[MACE-MPA-0 (machine-learned potential)] V3W5 [P4/mmm]: G_VRH = 97.85 GPa, VRH Young's modulus = 265.5 GPa, C11 = 484.7 GPa, C12 = 207.1 GPa, C13 = 222.5 GPa, C33 = 503.1 GPa
[PBE0] Ca2Al2SiGeO8F2 [C2]: G_VRH = 74.96 GPa, VRH Young's modulus = 188.4 GPa, maximum zone-centre phonon frequency ω_max of the modelled cell = 940.1 cm^-1, mixing enthalpy with respect to C2/c CaAlSiO4F and C2/c CaAlGeO4F = 3.679 meV atom⁻¹, Poisson's ratio (Voigt–Reuss–Hill average) = 0.257, v_L (polycrystal) = 7.828 km s⁻¹
[SevenNet-l3i5 (machine-learned potential)] Mg2Zn3S2Te3 [R3m]: G_VRH = 18.08 GPa, VRH Young's modulus = 48.01 GPa, C11 = 77.07 GPa, C12 = 36.79 GPa, C13 = 28.28 GPa, C33 = 77.54 GPa
[PET-OMat-S (machine-learned potential)] CaMgSb [I4/mmm]: G_VRH = 28.59 GPa, VRH Young's modulus = 69.90 GPa, C11 = 77.47 GPa, C12 = 35.59 GPa, C13 = 16.06 GPa, C33 = 87.97 GPa
[PET-OMat-S (machine-learned potential)] Zr2RuPd [P4/mmm]: G_VRH = 34.82 GPa, VRH Young's modulus = 96.98 GPa, C11 = 210.1 GPa, C12 = 117.5 GPa, C13 = 132.0 GPa, C33 = 172.0 GPa
[DFT-LDA] Na2SnCl4 [Cmmm]: G_VRH = 11.54 GPa, VRH Young's modulus = 29.68 GPa, Poisson's ratio (Voigt–Reuss–Hill average) = 0.286, v_L (polycrystal) = 3.549 km s⁻¹, transverse sound velocity v_t of the polycrystalline aggregate = 1.943 km s⁻¹, Debye temperature (elastic) = 224.3 K
[PET-OMat-S (machine-learned potential)] Ta4FePt [P4/mcc]: G_VRH = 74.13 GPa, VRH Young's modulus = 199.7 GPa, C11 = 321.7 GPa, C12 = 207.6 GPa, C13 = 125.3 GPa, C33 = 400.1 GPa
[MACE-MPA-0 (machine-learned potential)] Co2PtNi4 [Imm2]: G_VRH = 100.1 GPa, VRH Young's modulus = 260.0 GPa, Poisson's ratio (Voigt–Reuss–Hill average) = 0.299, v_L (polycrystal) = 5.626 km s⁻¹, transverse sound velocity v_t of the polycrystalline aggregate = 3.010 km s⁻¹, Debye temperature (elastic) = 440.1 K
[DFT (PBEsol)] HfZr3NbN5 [I4mm]: G_VRH = 160.1 GPa, VRH Young's modulus = 403.9 GPa, C11 = 494.3 GPa, C12 = 248.2 GPa, C13 = 116.7 GPa, C33 = 590.3 GPa
[SevenNet-l3i5 (machine-learned potential)] CaMgCu [P-62m]: G_VRH = 16.03 GPa, VRH Young's modulus = 42.47 GPa, C11 = 59.22 GPa, C12 = 27.12 GPa, C13 = 35.19 GPa, C33 = 50.18 GPa
[PET-OMat-S+D3(BJ) (machine-learned potential)] P2Se3 [P2_1/c] (remark: doubtful: it relaxed to a cell whose proportions differ from the given one's by over 8%): G_VRH = 15.00 GPa, VRH Young's modulus = 35.40 GPa, maximum zone-centre phonon frequency ω_max of the modelled cell = 382.0 cm^-1, Poisson's ratio (Voigt–Reuss–Hill average) = 0.180
[PET-OMat-S (machine-learned potential)] Sr2FeRuO6 [Fm-3m]: G_VRH = 78.68 GPa, VRH Young's modulus = 199.6 GPa, mixing enthalpy with respect to Pm-3m SrFeO3 and Pm-3m SrRuO3 = -117.0 meV atom⁻¹, Poisson's ratio (Voigt–Reuss–Hill average) = 0.269, v_L (polycrystal) = 6.588 km s⁻¹, transverse sound velocity v_t of the polycrystalline aggregate = 3.705 km s⁻¹
[PET-OMat-S (machine-learned potential)] V3WRu2 [Cmmm]: G_VRH = 106.4 GPa, VRH Young's modulus = 277.4 GPa, Poisson's ratio (Voigt–Reuss–Hill average) = 0.304, v_L (polycrystal) = 5.940 km s⁻¹, transverse sound velocity v_t of the polycrystalline aggregate = 3.153 km s⁻¹, Debye temperature (elastic) = 435.9 K
[MACE-MPA-0 (machine-learned potential)] Ca2CdBi2 [Cmc2_1]: G_VRH = 18.65 GPa, VRH Young's modulus = 47.40 GPa, Poisson's ratio (Voigt–Reuss–Hill average) = 0.271, v_L (polycrystal) = 3.023 km s⁻¹, transverse sound velocity v_t of the polycrystalline aggregate = 1.696 km s⁻¹, Debye temperature (elastic) = 178.4 K
[PET-OMat-S (machine-learned potential)] Ba6RuPtPd8Au8 [P2]: G_VRH = 29.75 GPa, VRH Young's modulus = 79.38 GPa, maximum zone-centre phonon frequency ω_max of the modelled cell = 176.2 cm^-1, mixing enthalpy with respect to P2 Ba3PtPd4Au4 and P2 Ba3RuPd4Au4 = -2.829 meV atom⁻¹, Poisson's ratio (Voigt–Reuss–Hill average) = 0.334, v_L (polycrystal) = 3.282 km s⁻¹
[DFT (PBEsol)] Ag6AsPSe8 [Pm]: G_VRH = 10.67 GPa, VRH Young's modulus = 29.66 GPa, maximum zone-centre phonon frequency ω_max of the modelled cell = 388.4 cm^-1, mixing enthalpy with respect to Pmn21 Ag3PSe4 and Pmn21 Ag3AsSe4 = 1.152 meV atom⁻¹, Poisson's ratio (Voigt–Reuss–Hill average) = 0.390, v_L (polycrystal) = 3.124 km s⁻¹